Calculated properties

According to r2SCAN, Mg2BiS [R-3m] has a real dielectric function ε1(633 nm) of 1.6 and an imaginary part of the dielectric function at 633 nm of 8.8.